Cohesive energy: calculated and measured

### rock-salt RbBr (Fm-3m)
| source | value | notes |
|---|---|---|
| AFQMC, on the r2SCAN+rVV10 structure | 3.14 eV/atom | calculated |
| r2SCAN | 3.03 eV/atom | calculated |
| PBE | 2.85 eV/atom | calculated |
| lab | 3.05 eV per atom | - |
| lab | 3.12 eV per atom | NaCl structure |
| lab | 139.3 kcal/mol, or 3.02 eV per atom | - |

### stibnite (Sb2S3) (Pnma)
| source | value | notes |
|---|---|---|
| PBE | 3.18 eV/atom | calculated |
| r2SCAN+rVV10 | 3.26 eV/atom | calculated |
| r2SCAN | 3.09 eV/atom | calculated |
| lab | 3.12 eV per atom | heats of formation |

### chalcocyanite (CuSO4)
| source | value | notes |
|---|---|---|
| r2SCAN+rVV10 | 4.37 eV/atom | calculated |
| r2SCAN | 4.25 eV/atom | calculated |
| lab | 2385.2 kJ/mol, or 4.1201 eV per atom | standard enthalpy of atomisation at 298 K |

### hexagonal La2O3 (P-3m1)
| source | value | notes |
|---|---|---|
| r2SCAN+rVV10 | 7.14 eV/atom | calculated |
| r2SCAN | 6.96 eV/atom | calculated |
| PBE | 6.96 eV/atom | calculated |
| lab | 7.052 eV per atom | heats of formation |
| lab | 7.04 eV per atom | - |

### Co9S8 (Fm-3m)
| source | value | notes |
|---|---|---|
| r2SCAN | 4.32 eV/atom | calculated |
| r2SCAN+rVV10 | 4.54 eV/atom | calculated |
| PBE | 4.58 eV/atom | calculated |
| lab | 4.23 eV per atom | - |

### fcc Ar
| source | value | notes |
|---|---|---|
| r2SCAN+rVV10 | 0.11 eV/atom | calculated |
| lab | 1.84 kcal/mol, or 0.0798 eV per atom | fcc, heat of sublimation |
| lab | 0.08 eV per atom | fcc |
| lab | 1.8 kcal/mol, or 0.0781 eV per atom | solid |
| lab | 7.74 kJ/mol, or 0.0802 eV per atom | fcc, extrapolated to 0 K |

### TiSe2 (P-3m1)
| source | value | notes |
|---|---|---|
| PBE | 4.63 eV/atom | calculated |
| lab | 4.49 eV per atom | heats of formation |

### HfF4 (C2/c)
| source | value | notes |
|---|---|---|
| r2SCAN | 6.05 eV/atom | calculated |
| lab | 5.97 eV per atom | heats of formation |